Task: estimate the r²SCAN result for YMn2Al2 (space group I4/mmm, tetragonal) (remark: not the ground state).
Answer: magnetization M 1.41 μB per atom